First-principles data

GGA-PBEsol gives rhombohedral Zn2CdMgO4 (#160) (+1% uniaxial strain along [0001]) a volume per atom of 12.8 Å³ per atom. DFT-LDA predicts that tetragonal BiAg3Se4 (#121) has a DOS within ~0.2 eV of E_F of 0.526 states/eV per atom. MACE-MPA-0 (machine-learned potential) predicts that tetragonal Mo5VGe2 (#115) has a K_0 of 244 GPa. HSE gives tetragonal Pt7LuCa2P3 (#119) a volume per atom of 17.3 Å³ per atom. HSE predicts that orthorhombic AgNiF4 (#65) has a magnetic moment per atom of 0.17 μB per atom. WC gives orthorhombic Zn2SnCuO4 (#25) (remark: doubtful: it includes the strain energy of another functional's geometry) a heat of formation of -1.03 eV atom⁻¹. optB88-vdW predicts that Ti8Ru3Ag (P4/mmm) has a DOS within ~0.4 eV of E_F of 0.908 states/eV per atom. HSEsol gives chalcopyrite SnZnAs2 (+1.5% biaxial strain in the (001) plane) a calculated energy band gap of 0.42 eV. Experimentally, unstrained SnZnAs2 (chalcopyrite, I-42d) has a band gap of 0.73 eV (300 K). r²SCAN predicts that monoclinic Ba2GeSe4 (#11) (+3% biaxial strain in the (100) plane, other dimensions held) has a conduction-band effective mass of 0.42 m_e. TM gives tetragonal Ti4TaHf3 (#123) (on the lattice of Hf3TaMn4) a DOS within ~0.2 eV of E_F of 1.392 states/eV per atom. r²SCAN predicts that ScPb2TaO6 (P4/mmm) (at 4 GPa) (remark: doubtful) has a harmonic mean of the directional hole effective masses of 0.506 m_e. r²SCAN gives Y6AgIn5 (Cmmm) (+1.6% uniaxial strain along [001], other dimensions held) an average nearest-neighbour interatomic distance of 3.220 Å, a shortest Y–neighbor distance in the first coordination shell of 3.193 Å and a maximum distance from Y to its first-shell neighbors of 3.832 Å. GGA-PBEsol predicts that orthorhombic Ga3Pt5 (#55) has a heat of formation of -0.58 eV atom⁻¹. HSE predicts that B2CO (I-42d) has a calculated lowest direct bandgap of 5.037 eV and a harmonic mean of the directional hole effective masses of 0.651 m_e. GGA-PBEsol gives Au4CoSn2S7 (C2) (remark: not the ground state) a volume per atom of 22.9 Å³ per atom. GGA-PBEsol predicts that monoclinic Au2NaCs3Sb2 (#6) has a crystal density of 5.923 g/cm^3, an average nearest-neighbour interatomic distance of 3.120 Å, a lattice constant a of 6.659 Å, a lattice parameter b of 6.591 Å, a unit-cell edge length c of 7.074 Å and a conventional unit-cell parameter β of 107.0 degrees.